Calculated properties

clean (100) facet of Cu, reaction Ru(EtCp)2 → C14H17Ru* + H* (by C-H scission; Ru(EtCp)2 = bis(ethylcyclopentadienyl)ruthenium) at a full inhibitor layer of (dimethylamino)trimethylsilane (bound by SiMe3(NMe2) → SiC5H14N* + ½ H2; 2.0 per nm²), less one molecule per cell,, 1.01 nm² cell; r2SCAN+rVV10; q_Bader of the reacting Cu atom at the transition state 0.03 e; q_Bader of the reacting C atom at the transition state -0.32 e; q_Bader of the reacting H atom at the transition state -0.08 e
clean TiN(100) surface, reaction [C4H9S]* + Ru(acac)2(CO)2 → [C4H9S]Ru(acac)2(CO)* + CO (Ru(acac)2(CO)2 = bis(acetylacetonato)dicarbonylruthenium) at a full inhibitor layer of butanethiol (bound by BuSH → C4H9S* + ½ H2; 5.6 per nm²), less one molecule per cell,, 1.78 nm² cell; r2SCAN+rVV10 (remark: not checked against measurements; the reference layer relaxed to a lower form); ΔE_rxn (separated reactants → separated products) 3.23 eV
dried amorphous SiO2, with strained, exposed Si and 1.4 free OH per nm², reaction C6H6N* + H2 → aniline + H* at a full inhibitor layer of aniline (bound by aniline → C6H6N* + H*; 1.4 per nm²), 1.45 nm² cell, gas at 10 Pa; transition-state theory on r2SCAN+rVV10 (remark: this method missed its lab check on layers' densities and losses; one patch of a glass that a learned potential made; the slab has a lower form); Arrhenius activation energy for product desorption into the gas phase at 250 °C 0.45 eV; log10(ν_des / s⁻¹) of the gaseous product at 250 °C 16.0; base-10 logarithm of the product desorption rate constant in s⁻¹ at 250 °C 11.7
disordered RuO2 on Ru(0001) with an OH density of 3.8 nm⁻² (ruthenium native-oxide model), reaction O-H* + Hf(NMe2)4 → O-Hf(NMe2)3* + HNMe2 (Hf(NMe2)4 = tetrakis(dimethylamido)hafnium) at a full inhibitor layer of pyridine (bound by pyridine → pyridine*; 1.9 per nm²), 1.57 nm² cell; r2SCAN+rVV10 (remark: not checked against measurements; one patch of a glass that a learned potential made; the reference layer relaxed to a lower form); transition-state level, with the zero of energy at the separated reactants -1.65 eV; ΔETS, inhibited minus uninhibited surface, each at its best site 1.68 eV; final-state energy with products adsorbed, relative to reactants at infinite separation -2.45 eV; ΔE_rxn (separated reactants → separated products) -2.48 eV
4H-SiC(0001) surface with one OH group bonded to each topmost Si, reaction O-H* + HfCp(NMe2)3 → O-Hf(NMe2)3* + CpH (HfCp(NMe2)3 = (cyclopentadienyl)tris(dimethylamido)hafnium), 0.98 nm² cell; ωB97M-V//r2SCAN+rVV10 (remark: r2SCAN+rVV10 missed its lab check on barriers; on the hexagonally stacked one of this polytype's two terraces; the saddle may be that of another motion); ΔE‡ (from the adsorbed state) 2.14 eV; transition-state level, with the zero of energy at the separated reactants 1.25 eV
W(110) with a (2×1) overlayer of 0.5 ML O in threefold hollow sites, MoCl5 adsorbed on a full inhibitor layer of butanethiol (bound by BuSH → C4H9S* + ½ H2; 5.3 per nm²), less one molecule per cell,, 1.70 nm² cell; optB88-vdW//r2SCAN+rVV10 (remark: not checked against measurements; the adsorbed precursor is ionized, so this holds only at about one per cell; the reference layer relaxed to a lower form); molecular ΔE_ads (negative for binding) -1.70 eV
a-HfO2 with a surface OH coverage of 6.7 per nm², reaction Hf(NEtMe)4 → HfC12H32N4(H)* (in which the surface's O-H bond parts, with what it took from the surface in brackets; Hf(NEtMe)4 = tetrakis(ethylmethylamido)hafnium) at a full inhibitor layer of ethanol (bound by EtOH + OH* → C2H5O* + H2O; 5.9 per nm²), less one molecule per cell,, 1.19 nm² cell, gas at 10 Pa; transition-state theory on rev-vdW-DF2//r2SCAN+rVV10 (remark: not checked against measurements; an unconfirmed saddle; crowded by its periodic images; one patch of a glass that a learned potential made; with estimated vibrations); Arrhenius activation energy of the reaction from the adsorbed state at 250 °C 0.70 eV; log10 of the surface reaction rate constant relative to the adsorbed state, k in s⁻¹, T = 250 °C 5.2; log10 of the site-normalised forward rate (s⁻¹) at 250 °C, reverse step neglected -4.1
hydroxylated monoclinic ZrO2(-111), with 4.5 bridging OH per nm², carrying the product of Mo(PhEt)2 → Mo(PhEt)* + PhEt, H2 adsorbed, 1.33 nm² cell, gas at 10 Pa; transition-state theory on HSE06-D3(BJ)//r2SCAN+rVV10 (remark: not checked against measurements; the precursor's own reaction is doubtful); log10(θ) at adsorption-desorption equilibrium for the intact molecule, 250 °C, reactions ignored -7.5